Simulation summary

[MACE-MPA-0 (machine-learned potential)] alpha-SnO (P4/nmm), sheet, 1 layer (remark: doubtful: it includes the strain energy of another functional's geometry): formation energy = -1.35 eV/atom
[PET-OMAD-S (machine-learned potential)] NbAsP (C2/m): formation energy = -0.67 eV/atom
[PET-OMAD-S (machine-learned potential)] HfMoSi (Pnma): formation energy = -0.75 eV/atom
[LDA] Mg3Sc (P63/mmc): formation energy = -0.03 eV/atom